Computed values

[MACE-MPA-0 (machine-learned potential)] HfZrTiSe6 (space group P312), atomically thin sheet, 1 ML (remark: doubtful: it includes the strain energy of another functional's geometry): heat of formation = -1.25 eV atom⁻¹